DFT results

According to HSE06, a vacancy–lithium defect pair (V_Si–Li_i) in diamond cubic silicon [No. 227] (total spin moment of 2 μB in the +1 charge state and 3 μB in the 0 charge state) (remark: the spin is unsure; such energies were too low in their lab check) has a vertical emission energy if radiative (electron capture at charge +1) of 0.78 eV and a vertical photoionization energy (hole release from charge +1) of 0.36 eV.
According to RPBE on rescaled r²SCAN geometries, decohesion between adjacent (110) planes in cubic IrAl [No. 221] (cleavage across an interplanar gap of 2.12 Å, exposing Ir and Al atoms on each side) (remark: not checked against measurements) has a relaxed work of separation (both faces together, in the 1×1 cell) of 3.21 J/m², a rigid work of separation (both faces together, unrelaxed) of 3.63 J/m² and a peak traction (in rigid separation, estimated at r2SCAN's peak opening) of 27.6 GPa.
According to LDA, Pca2₁ ZrO2 with 3.12% Mg on cation sites, compensated by vacancies on 1.56% of O sites (ε = +3% (biaxial), (111) film, Zr31MgO63 SQS supercell, uniform P reversal, oxygen moving across the cation planes via a Pbcm structure) (remark: the same calculation in r2SCAN+rVV10 missed its lab check; the polar phase is strongly distorted; real films switch at far lower fields) has an intrinsic coercive field from the path's steepest slope (forward) of 15.9 MV/cm and an intrinsic coercive field from the path's steepest slope (backward) of 16.9 MV/cm.
At the ωB97M(2)//PBE0-D3(BJ) level, the gas-phase reaction Ga(vinyl)3 → Ga(vinyl)2 + vinyl (remark: not checked against measurements) shows a bond dissociation enthalpy at 298 K of 363.8 kJ/mol.